Formula & Symmetry & Functional & Result \\
\hline
Rh3IrIn4 & P4/mmm & r2SCAN meta-GGA & imaginary dielectric function ε$_{2}$ (interband only) at 3 eV 11; imaginary dielectric function ε$_{2}$ (interband only) at 5 eV 8.0 \\
monoclinic BiF$_{5}$Sr & C2/c, No. 15 & r2SCAN meta-GGA & ρ 6.44 g/cc \\
Cu3GeBr2F6 & C2/m & r2SCAN meta-GGA & magnetic moment per atom 0.08 Bohr magnetons per atom \\
tetragonal InMg$_{5}$Zn & P4/mmm, No. 123 & r2SCAN meta-GGA & ρλ along the worst axis 12.0 ×10⁻¹⁶ Ω m² \\